Formula; Case; Functional; Remark; Binding energy offset of the tantalum 4f7/2 photoemission peak from the substrate's own peak [eV]; Initial-state term of ΔEB(Ta 4f7/2) relative to the substrate line [eV]; Ta 4f7/2 final-state shift vs. the substrate line [eV]
adsorbate-free cubic-phase TaN(100) with structural distortion; "surface Ta atom (bonded to 4 N, and to O of the adsorbate; 0.1 Å below the adsorbate-free surface's top heavy atom) beside adsorbed atomic O, coverage 0.65 per nm²"; r2SCAN ΔSCF on r2SCAN+rVV10 geometries; "its lab check passed, but had no case like this; the thin slab distorts; the surface is metastable, as it has a lower form; a lower magnetic state wasn't used; the slab is probably too thin, so it may be 0.4 eV off; a bond of the surface opens"; 0.17; -0.18; 0.35